Calculated properties

orthorhombic LiInTeS (#24) / derived from AMSET without the carriers' screening of phonons (r²SCAN's bands fitted to HSE06's, with spin-orbit coupling), and from the phonons' Boltzmann equation (r²SCAN+rVV10) / peak p-type ZT at 600 K with the lattice thermal conductivity scaled from 300 K 0.213
monoclinic Cd₄SiSe₆ (#9) / derived from AMSET without the carriers' screening of phonons (r²SCAN's bands fitted to HSE06's, with spin-orbit coupling), and from the phonons' Boltzmann equation (r²SCAN+rVV10) / peak p-type ZT at 600 K with the lattice thermal conductivity scaled from 300 K 0.497